Simulation summary

formula; space group; case; functional; remark; equilibrium Ea for Mo-vacancy-assisted diffusion from the ground-state site, Mo-rich [eV]; equilibrium activation energy Q for diffusion via Mo vacancies in the Al-rich limit, measured from its lowest-energy site [eV]
Mo3Al; Pm-3n; dissolved Sb, rich limits set by the pure elements or spontaneous vacancies, ignoring other compounds; RPBE on r2SCAN geometries; "the same calculation in r2SCAN missed its lab check; this route is in doubt"; 7.04; 5.50